Simulation summary

Zr₄Ta₄N₁₁ (C2/m, no. 12), helium in an interstitial position (Heᵢ) by r²SCAN -> difference in total cell magnetic moment (with minus without one interstitial He atom) 0.00 Bohr magnetons
monoclinic ThC₂, helium in an interstitial position (Heᵢ) by r²SCAN -> difference in total cell magnetic moment (with minus without one interstitial He atom) 0.00 Bohr magnetons